Calculated properties

Task: estimate the PBEsol result for In on Ge's site next to interstitial H in diamond-cubic Ge in Fd-3m (at the measured lattice, charge 0, Cs symmetry, local vibrational mode: the highest of 3, mainly a stretch of Ge-H) (remark: the cell may be too small; rough, as the stretch pulls hard on its neighbours).
Answer: harmonic vibrational frequency (64-site supercell, single k-point) 1844 cm⁻¹

Q: What does r2SCAN+rVV10 give for the reaction MeSH → CH3S* + H* (by C-H scission; MeSH = methanethiol) on Mo (110), bare (in-plane cell area 1.12 nm²)?
A: The Bader partial charge on the reacting C atom in the transition-state structure is -0.29 e and the Bader partial charge on the reacting H atom in the transition-state structure is -0.10 e.

Task: estimate the r2SCAN+rVV10 result for F adsorbed on clean TiN(100), coverage 11.2 nm⁻² (0.71 nm² slab cell) (remark: the slab may be too thin).
Answer: mean Bader charge of added F bonded to 1 Ti -0.56 e and mean F-Ti bond length for added F bonded to 1 Ti 1.737 Å

Q: What does r2SCAN give for an O atom (bonded to 1 In and 3 Zn; 2.84 Å from the defect) at an O vacancy holding one H (charge -1; as H on metal; the missing O was bonded to 1 In and 3 Zn; nearest metals Ga at 1.5 Å, In at 1.8 Å, Zn at 2.5 Å, Zn at 2.6 Å and Zn at 3.3 Å) in amorphous oxide with a metal composition of In:Ga:Zn = 1:1:4 (remark: not checked against measurements; a learned potential made the glass; metals trap two of the electrons, and in HSE06 such forms are almost never as stable as charge +1; without the cell's charged background, about 0.2 eV higher per unit of positive charge; with the core hole its sign may differ)?
A: The O 1s binding energy shift in the initial-state approximation, relative to the O mean in the pristine film is -0.17 eV and the change in the atom's initial-state O 1s binding energy on introducing the defect is -0.11 eV.

Q: What does r2SCAN give for Os on Ag's site at the top of the slip by 1/6[11-2] on (111) in elemental silver in #225?
A: The μ(Os) at the nearest site to the fault plane is 1.02 Bohr magnetons and the local magnetic moment on Os in the bulk-like region away from the fault is 0.85 Bohr magnetons.

Q: What does PBE0-D3(BJ) give for the gas-phase reaction HfCl3(OiPr) → HfCl3 + OiPr?
A: The Hf-L bond length in the reactant (L = leaving ligand, bound through O) is 1.857 Å, the summed Wiberg-Mayer bond order to the departing ligand is 1.18, the inverse compliance constant of the breaking bond is 502 N/m, the Q_Bader(L), L = leaving ligand, reactant geometry is -0.56 e and the electronic dissociation energy with fragments kept at their geometries in the reactant is 545 kJ mol⁻¹.

Task: estimate the HSE06 on r2SCAN geometries result for an O atom (bonded to 2 Ga and 1 Zn; 2.64 Å from the defect) at interstitial H (charge -1; as H on metal; nearest metals Zn at 1.7 Å, Ga at 1.7 Å, Zn at 3.1 Å, Ga at 3.2 Å and Zn at 3.2 Å) in amorphous ternary oxide containing gallium and zinc in a mole ratio of 5 to 1 (remark: such values missed their lab check; a learned potential made the glass; usually not the lowest form at this charge; includes a lasting rearrangement of the glass).
Answer: ¹⁷O QCC (C_Q) 6.18 MHz

Q: What does LAK + defect scattering theory give for an interstitial nitrogen atom (N_i) in calcium disilicide in #166 (remark: not checked against measurements)?
A: The isotropic average of the dilute-limit defect resistivity per at.% is 42.8 μΩ cm per at.%.

Q: What does r2SCAN + spin-orbit coupling + Boltzmann transport with a constant mean free path give for IrTe2 in C2 (r2SCAN structure, axes b < a < c) (remark: the same calculation in r2SCAN missed its lab check; without dispersion, so weakly bound layers or chains may lie too far apart; the mean Hall coefficient's sign depends on the scattering that is assumed; so anisotropic that a polycrystal's value can lie far from the mean)?
A: The 295 K ordinary Hall coeff. (low field, avg. over directions, − for electrons, + for holes) is 4.96 ×10⁻¹⁰ m³/C.

Q: What does rev-vdW-DF2 give for CH2 adsorbed on Si-terminated C54-TiSi2(111) (remark: this method missed its lab check)?
A: The formation energy (reference species: CH4(g), H2(g)) is 0.87 eV.

Q: What does HSE06 give for a Ge vacancy near the interface of pseudomorphic Si0.75Ge0.25 on Si(001) (7.6 Å into the Si0.75Ge0.25 from interface 1, at a site bonded to 2 Ge + 2 Si) (remark: one site in one model; shallow levels aren't counted; a nearby site is lower; a lower state of another sort isn't counted)?
A: The preferred charge state in the p-type limit (Fermi level at the Si0.75Ge0.25 VBM) is 0.00 e and the thermodynamically stable charge state at EF = E_CBM in Si0.75Ge0.25 is -2 e.

Q: What does HSE06 give for an O atom (bonded to 3 Sn at 2.05 to 2.06 Å; 5.7 Å into the rutile SnO2 from the interface) in a stack of amorphous SiO2 on rutile SnO2(101) (remark: one small model of the interface)?
A: The ground-state IAO charge of O is -0.88 e.